Computed values

| compound | symmetry | theory | remark | result |
|---|---|---|---|---|
| Ba2CoZnO2Se2 | P3m1 | SevenNet-0 (machine-learned potential) | not the ground state | shear modulus (Hill average) 16.57 GPa; Young's modulus (Hill average) 44.29 GPa; elastic constant C11 64.23 GPa; elastic constant C12 37.62 GPa; elastic constant C13 33.58 GPa; elastic constant C33 68.12 GPa |
| Sr2ScNbO6 | Fm-3m | PBEsol | - | shear modulus (Hill average) 97.16 GPa; Young's modulus (Hill average) 243.4 GPa; elastic constant C11 329.0 GPa; elastic constant C12 81.36 GPa; elastic constant C44 82.55 GPa |
| As2SnSe5 | P1 | PET-OMAD-S+D3(BJ) (machine-learned potential) | - | shear modulus (Hill average) 10.30 GPa; Young's modulus (Hill average) 26.30 GPa; Poisson's ratio (Hill average) 0.276 |
| Mg2Sc6NO | Fm-3m | SevenNet-0 (machine-learned potential) | - | shear modulus (Hill average) 42.45 GPa; Young's modulus (Hill average) 111.3 GPa; elastic constant C11 168.4 GPa; elastic constant C12 63.04 GPa; elastic constant C44 36.72 GPa; Poisson's ratio (Hill average) 0.311 |